Computed values

crystal, space group, functional, mean spins with what they induce (Eu) [μB]
RbEuPSe4, P21/m, r2SCAN+U, 6.97